Simulation summary

Task: estimate the r2SCAN on HSE06 geometries result for a Br-for-O substitution in monoclinic gallium sesquioxide (net charge +2, electron spin 1/2, host O site with 3 bonds to Ga averaging 1.91 Å, symmetry close to C1) (remark: this charge is never the stable one).
Answer: total net spin on bromine atoms 0.25 electrons, total net spin on gallium atoms -0.01 electrons and total net spin on oxygen atoms 0.75 electrons